Computed values

## Ru3Mo3Ni2 in P4mm, No. 99, on the lattice of W3Mo3Ni2
DFT-PBEsol results
density of states N(E) averaged over approximately EF ± 0.2 eV: 0.794 states/eV per atom
Hill shear modulus: 107.6 GPa
E_Hill: 274.3 GPa
elastic stiffness coefficient c11: 298.3 GPa
elastic stiffness coefficient c12: 148.4 GPa
elastic stiffness coefficient c13: 153.6 GPa